When cubic TlPaO₃ [Pm3̄m] is calculated with r2SCAN, the total magnetic moment per atom is 0.00 Bohr magnetons per atom.
When YSb3Se6 [P21/m] is calculated with r2SCAN+rVV10, the total magnetic moment per atom is 0.00 Bohr magnetons per atom.
We ran r2SCAN on tetragonal Mg₂SnSiN₄ [I4̄] and found that its total magnetic moment per atom is 0.00 Bohr magnetons per atom.
We ran r2SCAN on tetragonal AuTl₈ [I4/mmm] and found that its total magnetic moment per atom is 0.00 Bohr magnetons per atom.